Within DFT-PBEsol, cubic RuCoZnSi in F-43m is found to have a DOS within ~0.4 eV of E_F of 0.450 states/eV per atom.

trigonal HfTiNbN3 in P3m1 was studied in LDA (VWN), where its DOS within ~0.4 eV of E_F equals 0.379 states/eV per atom.

Within DFT-PBE, WGaB in Cmcm is found to have a DOS within ~0.4 eV of E_F of 0.215 states/eV per atom.

Within DFT (LDA), CrMoN2 in P-3m1 (remark: doubtful) is found to have a DOS within ~0.4 eV of E_F of 0.682 states/eV per atom.